Computed values

Compound & Case & Functional & Remark & Migration barrier over 10 Å from the lowest-energy site [eV] \\
\hline
interstitial Ge in amorphous SiOCN containing 11% H & total charge 0, sample mean over the set of cells & r2SCAN+rVV10 on r2SCAN geometries & not checked against measurements; the glass is a bond-switching model; a lower path may be missing & 2.71 \\
an extra Ir atom in amorphous Si4O5N2 & charge 0, mean over cells & HSE06 on r2SCAN geometries & not checked against measurements; a learned potential made the glass & 3.86 \\